Pt2Si2SO5 (space group Cm, no. 8) / r2SCAN+rVV10 / density 6.535 g/cm³ / mean distance to the nearest neighbour 1.781 Å / lattice constant a 11.95 Å / lattice constant b 3.076 Å / lattice constant c 8.285 Å / β of the conventional cell 111.2 °
ZrTi2C (space group Cmmm, no. 65) / PBEsol / bulk modulus 131 GPa
RuRh3 (space group Pmmm, no. 47) / LDA / density of states within about 0.2 eV of the Fermi level 1.119 states/eV per atom / shear modulus (Hill average) 196.9 GPa / Young's modulus (Hill average) 491.5 GPa / Poisson's ratio (Hill average) 0.248 / longitudinal speed of sound in a polycrystal 6.757 km/s / transverse speed of sound in a polycrystal 3.912 km/s
SrCa2Zn2 (space group Cmmm) / MACE-MPA-0 (machine-learned potential) / lowest optical phonon at the zone centre (negative if imaginary) 61.16 cm⁻¹
BaFe2O6 (space group P-31m, no. 162) / HSE06 (remark: not the ground state) / calculated band gap 2.20 eV
CH5NO2 (space group Pc), at 2 GPa / PBEsol+D3(BJ) / volume 7.7 Å³ per atom
Cr3N (space group P6_322, no. 182), -4.5% (0001) biaxial strain / GAM / lowest optical phonon at the zone centre (negative if imaginary) 156.2 cm⁻¹
CuAgHgGeS3Te (space group P1, no. 1) / r2SCAN+D3(BJ) / formation energy -0.30 eV per atom
KI2 (space group C2/m, no. 12) / r²SCAN / lowest optical phonon at the zone centre (negative if imaginary) 14.10 cm⁻¹ / mean electronic relative permittivity 3.841 / long-wavelength refractive index (mean over directions) 1.960
CaMo2O4 (space group I4_1/amd, no. 141), +1.2% [100] uniaxial strain / r²SCAN / lowest optical phonon at the zone centre (negative if imaginary) -173.3 cm⁻¹
YInCu2Te4 (space group P2/m, no. 10) / r²SCAN / calculated smallest direct gap 0.163 eV
Ag3TiF7 (space group R3m), -2% uniaxial strain along [11-20] / PBEsol / volume 13.0 Å³ per atom
YInCu2O4 (space group R-3m, no. 166), superlattice, 2/2 stacking / r²SCAN / volume 14.6 Å³ per atom
HgSnSe (space group Cmme, no. 67) / HSE06 / volume 27.9 Å³ per atom
MgZn4S4Te (space group P1, no. 1) / SevenNet-l3i5 (machine-learned potential) / formation energy -0.82 eV per atom
MgZn3S2Te2 (space group C2), +0.8% uniaxial strain along [100] / HSE06 / longest distance from Te to its first shell of neighbours 2.767 Å / mean transverse strain -0.263 %
Zr4GaGeC2 (space group P-6m2, no. 187) / HSE06 / elastic constant C33 259.9 GPa / elastic constant C44 104.7 GPa / Poisson's ratio (Hill average) 0.218 / longitudinal speed of sound in a polycrystal 6.526 km/s / transverse speed of sound in a polycrystal 3.916 km/s / elastic Debye temperature 505.2 K
Ca2Mg4Te3S3 (space group C2/m, no. 12) / HSE06 / calculated band gap 2.18 eV
anti-ThCr2Si2-type Gd2BiO2, +1% (001) biaxial strain / CHGNet 0.3.0 (machine-learned potential) / energy relative to the unstrained cell 1.845 meV/atom / mean in-plane stress, positive in tension 1.300 GPa
Sr2H4SeS3 (space group Cm, no. 8), -3% [001] uniaxial strain / rVV10 / lowest optical phonon at the zone centre (negative if imaginary) 28.32 cm⁻¹
SnHf2SiO8 (space group Immm) / TM / calculated band gap 2.21 eV
GeSnO3 (space group R-3, no. 148) / HSE06 / volume 16.9 Å³ per atom
BeCu2Cl4 (space group I-42m, no. 121) / PET-OMat-S+D3(BJ) (machine-learned potential) / formation energy -1.00 eV per atom
Li2CdSnSe4 (space group I-42m, no. 121) / AM05 (remark: doubtful: it includes the strain energy of another functional's geometry) / formation energy -0.76 eV per atom
Ta2CrMnCo2 (space group C2/m, no. 12) / r²SCAN (remark: doubtful: the cells may be in different spin or electronic states, so their differences needn't come from the stated change) / volume 13.2 Å³ per atom
CdAsO2Cl (space group P2_1/m, no. 11) / PBEsol+D3(BJ) / hole mass (harmonic mean over directions) 1.445 m_e
CdGaAsTe (space group R3m) / LDA / volume 27.5 Å³ per atom
Ag2GaBO4 (space group I-4, no. 82), -0.75% (001) biaxial strain / MACE-MPA-0+D3(BJ) (machine-learned potential) (remark: without LO-TO splitting) / highest zone-center phonon 843 cm⁻¹
Ba2CdWO6 (space group I4/m, no. 87) / SevenNet-l3i5 (machine-learned potential) / lowest optical phonon at the zone centre (negative if imaginary) 11.84 cm⁻¹
Ti2NiPd (space group P4mm, no. 99) / PET-OMat-S (machine-learned potential) / volume 14.8 Å³ per atom
La2Ni3P4 (space group P-4m2, no. 115) / HSE06 / density of states within about 0.2 eV of the Fermi level 0.292 states/eV per atom
ZnPbAs2 (space group I-42d, no. 122) / HSE06 / volume 26.8 Å³ per atom